Simulation summary

| Compound | Symmetry | Theory | ΔEf [eV atom⁻¹] |
|---|---|---|---|
| Cs₂KGaSb₂ | Ibam | r2SCAN+rVV10 | -0.58 |
| Pt₂InAl | P6₃/mmc | r2SCAN meta-GGA | -0.79 |
| FrAmO₂(NO₃)₃ | R3̄c | r2SCAN meta-GGA | -1.05 |
| SrZnIn₄ | Cmcm | r2SCAN meta-GGA | -0.31 |